First-principles data

We ran WC on the point defect Hg_Zn in SrPt2ZnIn (No. 119) (1 out of 5) and found that its density of states N(E) averaged over approximately EF ± 0.4 eV is 0.432 states/eV per atom.